Computed values

| formula | space group | case | theory | remark | result |
|---|---|---|---|---|---|
| SrO-terminated tetragonal SrTiO$_{3}$(001), hydroxylated and reconstructed, with bridging OH (two Sr each) and lattice OH, and F in place of 6.6 OH per nm² | - | removal of one surface atom as SrF2(g), in-plane supercell area: 1.21 nm2 | r2SCAN+rVV10 | not checked against measurements; an upper bound | removal energy (at the easiest site found, with any ligands taken from the surface) 4.39 eV |
| Ru(0001), with a quarter layer of O in hcp hollows (2×2) | - | recoil ejection of O from the surface, one trajectory, outermost O atom with 3 O-Ru bonds to the surface given 13.49 eV at 50° from the outward surface normal, random unshadowed azimuth, cell area 1.01 nm², T = 0 K | r2SCAN molecular dynamics | - | rise of the O (at 6.48 fs) 0.51 Å; rise of the O (at 14.29 fs) 1.01 Å; rise of the O (at 25.42 fs) 1.51 Å; rise of the O (at 41.81 fs) 2.02 Å; rise of the O (at 60.58 fs) 2.50 Å |
| amorphous In-Ga-Zn-O (In:Ga:Zn = 2:1:1) | - | Zn atom (bonded to 4 O; to 5 O without the defect; 2.14 Å from the defect) at an O vacancy (charge 0; the missing O was bonded to 3 In and 1 Zn; nearest metals In at 1.8 Å, Zn at 2.1 Å, In at 2.3 Å, In at 2.3 Å and Ga at 3.3 Å) | r²SCAN | not checked against measurements; a learned potential made the glass; with the core hole its sign may differ | initial-state Zn 1s binding-energy shift (relative to its element's mean in the defect-free film) 0.24 eV; initial-state Zn 1s binding-energy shift (relative to the same atom without the defect) 0.66 eV |
| ZrCp(NMe2)3 adsorbed on hydroxylated bixbyite In2O3(111), with 3.4 bridging OH per nm² | - | molecular adsorption, coverage 0.56 nm⁻² | ωB97M-V//r2SCAN+rVV10 | not checked against measurements; a bond of the surface opens | adsorption energy (negative if bound) -1.88 eV |
| Mo atom dissolved interstitially in amorphous Hf$_{2}$Si$_{2}$O$_{5}$N$_{2}$ | - | q = +2 e, Fermi level in mid-gap, arithmetic mean over the global-minimum sites of the cells | DD-PBE0 on r2SCAN geometries | not checked against measurements; a learned potential made the glass | solution energy (against a free Mo atom) -3.68 eV |
| (101)-oriented alpha-cristobalite SiO$_{2}$ with a silanol number of 4.9 OH/nm2 (all single silanols) | - | reaction O-Ta(NMe2)4* + N2H4 → O-Ta(NMe2)3(NHNH2)* + HNMe2 (co-reactant's ligand exchange; following O-H* + Ta(NMe2)5 → O-Ta(NMe2)4* + HNMe2; the grafted Ta is bonded to one O of the surface), computational cell spanning 1.63 nm^2 | HSE06-D3(BJ)//r2SCAN+rVV10 with a ωB97M-V cluster correction | r2SCAN+rVV10 missed its lab check on barriers; a barrierless path may exist; a higher saddle may lie on the way; the saddle covers only a later part of the step | activation barrier (from the start of the path) 0.04 eV; transition-state energy (relative to the separated reactants) -1.08 eV; overall barrier (largest rise from any state to a later one, desorption included) 1.00 eV |
| parallel WSi$_{2}$N$_{4}$ bilayer in the intermediate stacking midway from AbBcBbA BcCaCcB to AbBcBbA CaAbAaC | - | out-of-plane pressure of 1 GPa, stacking labeled bottom to top, anions in uppercase | HSE06-D3(BJ) on r2SCAN+rVV10 geometries | not checked against measurements; sensitive to the layer spacing, which this method didn't relax | energy (enthalpy) relative to AbBcBbA BcCaCcB stacking 21.98 meV per unit cell |
| amorphous indium zinc oxide with an atomic In:Zn ratio of 1:3 | - | O atom (bonded to 2 In and 1 Zn; 2.57 Å from the defect) at interstitial H (charge -1; as H on metal; nearest metals Zn at 1.7 Å, In at 1.9 Å, Zn at 2.2 Å, In at 2.5 Å and Zn at 2.9 Å) | r²SCAN | such values missed their lab check; a learned potential made the glass; usually not the lowest form at this charge | quadrupole coupling C_Q of ¹⁷O -3.35 MHz; field-gradient asymmetry η 0.74 |
| bare NiSi(010), in the setting Pnma, whose b is the shortest axis | - | Cl atom (bonded to Si) of intact adsorbed SiMe2Cl2, coverage 0.89 per nm² | r2SCAN+rVV10 | the thin slab distorts; the surface is metastable, as it has a lower form; at best metastable, as a reacted form is lower | bond length Cl-Si 2.06 Å; height above the adsorbate-free surface's top heavy atom 2.8 Å |
| wurtzite GaN | P63mc | Pt on Ga's site, charge +2, spin 1/2, about Cs symmetry, nucleus: Pt with 4 N at 1.96 to 1.98 Å, part of the defect and with the most spin | HSE06 | transition-metal guests' couplings missed their lab check; much of the isotropic part may be the PAW potential's error; the orbital term is left out, and may be large | principal ¹⁹⁵Pt hyperfine value (smallest in size) -454 MHz; principal ¹⁹⁵Pt hyperfine value (middle in size) -1017 MHz; principal ¹⁹⁵Pt hyperfine value (largest in size) -1519 MHz; core-polarization part of the isotropic ¹⁹⁵Pt hyperfine coupling -688 MHz |
| V_N–F pair near the Si$_{3}$N$_{4}$/GaN heterointerface on the polar faces | - | Si$_{3}$N$_{4}$/GaN interface #1 (Ga-polar, (0001)), 5.1 Å on the amorphous Si$_{3}$N$_{4}$ side | HSE06 | one site in one model; includes a wider rearrangement of the stack; its rebonding leaves an atom further out short of a bond; not checked against measurements | binding energy (positive if bound) relative to interstitial F 4.7 Å into the amorphous Si3N4 (Fermi level at the VBM of GaN) 2.65 eV |
| amorphous Ga-Zn oxide (Ga:Zn = 5:1) | - | O atom (bonded to 3 Ga; 2.83 Å from the defect) at interstitial H (charge +1; as a hydroxyl; nearest metals Ga at 2.3 Å, Ga at 2.4 Å, Ga at 2.6 Å, Zn at 2.6 Å and Ga at 3.1 Å) | r²SCAN | such values missed their lab check; a learned potential made the glass | quadrupole coupling C_Q of ¹⁷O 5.75 MHz; field-gradient asymmetry η 0.10 |
| bare, unpassivated (0001) surface of the α polymorph of Al$_{2}$O$_{3}$ | - | Al atom (bonded to C and 2 Cl, and to 3 O of the surface) of intact adsorbed AlMeCl2, coverage 0.73 × 10¹⁴ cm⁻² | HSE06 ΔSCF on r2SCAN+rVV10 geometries | its lab check passed, but had no case like this; its calibration, in a metal, may not carry over | core-level Al 2p3/2 binding energy (from the vacuum level of the adsorbate-free surface, calibrated to one measured line) 80.27 eV |
| a regular Si-O bond near the interface of monoclinic HfO2(001) on amorphous SiO2 | - | 0.6 Å into the amorphous SiO2 from interface 1, total charge 0, reaction: Si-O + HF → Si-F + H-O | r2SCAN+rVV10 + transition-state theory with a kT/h prefactor | one path at one site in one model; the bonds that change differ from those named; an end point may not be fully relaxed; not checked against measurements | log10 of the zero-point-corrected forward rate per second (at 125 °C) -6.9; log10 of the zero-point-corrected forward rate per second (at 400 °C) 1.4 |
| Ga–O bond-breaking step in the wet etching of Ga$_{2}$O$_{3}$ (modeled by the Ga(OH)$_{2}$(H$_{2}$O)-OGa(OH)$_{2}$(H$_{2}$O) cluster) by aqueous HO$_{2}$⁻ with retention of the etchant's O–O bond | - | 1 M etchant, 3 more waters treated explicitly, bond from the metal to the incoming group forms first | r2SCAN-D4/SMD//B3LYP-D4 | this method missed its lab check; the metal has fewer neighbors than in many solids, so may react far more easily than its film; the metal may hold too few waters; ωB97M-V's barriers on metals are below measured ones; forms with a further bridge, which can be much lower, were left out | Gibbs energy barrier at 25 °C (largest rise from the reactants or any minimum reached first) 35.2 kJ/mol; log10 of the Eyring rate per bond in s⁻¹ (25 °C, 1 mol/L of etchant) 6.6 |
| CNTi$_{2}$ | I4$_{1}$/amd | iridium diffusion via vacancies, ordered compound, not a random alloy, X_Ti–V_Ti pair (X = migrating atom) | r²SCAN | - | Bader charge of Ir (in the lowest state) 0.79 e; magnetic moment of Ir (in the lowest state) 0 μB; relaxation volume (in the lowest state) -1.2 Å³; shortest Ir-C distance (in the lowest state) 2.03 Å; shortest Ir-N distance (in the lowest state) 2.15 Å |
| gas-phase abstraction Rh(C2H4)2(acac) + Cl → Rh(CH3C(O)CHC(CH2)O)(C2H4)2 + HCl | - | acac: acetylacetonate | ωB97M-V//ωB97X-D3(BJ) | - | Eckart tunneling factor at the highest transition state (100 °C) 1; Eckart tunneling factor at the highest transition state (200 °C) 1; Eckart tunneling factor at the highest transition state (300 °C) 1; Eckart tunneling factor at the highest transition state (400 °C) 1 |
| bilayer of H-WSeTe (Se-W-Te from the bottom) on H-WSeTe (Te-W-Se from the bottom) in AbA BaB stacking | - | stacking listed bottom to top, anions in uppercase | optB86b-vdW | not checked against measurements; sensitive to the choice of valence shells | interlayer spacing between the facing atomic planes 3.151 Å |
| bare Ge(100), with buckled dimers (p(2×2)) | - | N atom (in NH; bonded to H, and to 2 Ge of the surface) of reacted NH (inserted into a surface Ge-Ge bond), coverage 0.78 per nm² | PBEsol ΔSCF on r2SCAN+rVV10 geometries | not checked against measurements; other products may be lower | core-level N 1s binding-energy shift (relative to N bonded to 3 H in gaseous NH3) -3.56 eV |
| ferroelectric orthorhombic HfO$_{2}$ | - | substitutional tantalum impurity at the hafnium site next to a substitutional silicon impurity at the hafnium site, minimum-energy configuration at every charge state | HSE06 | its two charges lie on unlike sites or axes; not checked against measurements | transition level above valence band (-1/-2) 5.15 eV; pressure coefficient of the transition level's height above the valence band (-1/-2) 24 meV/GPa; pressure coefficient of the transition level's depth below the conduction band (-1/-2) -15 meV/GPa |
| N replacing O near the interface between an Al$_{2}$O$_{3}$ overlayer and Al$_{0.25}$Ga$_{0.75}$N(0001) | - | amorphous Al$_{2}$O$_{3}$ on Al$_{0.25}$Ga$_{0.75}$N(000-1) (N face), interface no. 2, 2.9 Å from the interface into the Al$_{2}$O$_{3}$, site with 3 Al nearest neighbours | HSE06 | one site in one model; this method missed its lab check | transition level above valence band of Al0.25Ga0.75N (0/-1) 1.89 eV; transition level below conduction band of Al0.25Ga0.75N (0/-1) 1.82 eV; transition level above valence band of amorphous Al2O3 (0/-1) 2.69 eV; transition level below conduction band of amorphous Al2O3 (0/-1) 2.74 eV |
| silicon-containing Σ = 13 (510)[001] symmetrical tilt boundary in body-centred cubic W | - | 1.3 at/nm² of solute | GGA-PBEsol | the same calculation in r2SCAN missed its lab check | segregation energy from its most stable site in bulk W (negative if bound) (most stable site) -1.79 eV |
| NiSi$_{2}$ | Fm-3m | substitutional yttrium impurity at the silicon site, chemical potentials bounded by the elemental phases or spontaneous vacancy formation, competing compounds not considered | RPBE on r2SCAN geometries | not checked against measurements | solution energy (Ni-rich, Y from bulk Y) 0.30 eV; solution energy (Si-rich, Y from bulk Y) 0.77 eV |
| reaction CN* → C* + N* on Ru/Si-terminated CsCl-type RuSi(110) precovered with 14.4 Si per nm² | - | periodic surface cell of 0.97 square nanometres | harmonic transition-state theory on RPBE//rev-vdW-DF2 | the surface itself rearranges; an adsorbed state may be short-lived; only an estimate, as no saddle converged | log10 of the forward rate constant in s⁻¹ (200 °C) -9.7; log10 of the forward rate constant in s⁻¹ (300 °C) -6.1; log10 of the forward rate constant in s⁻¹ (400 °C) -3.5 |